First-principles data

Q: What does r²SCANh give for Bi7Lu8SiO32 (C2, No. 5)?
A: The calculated Eg is 0.56 eV.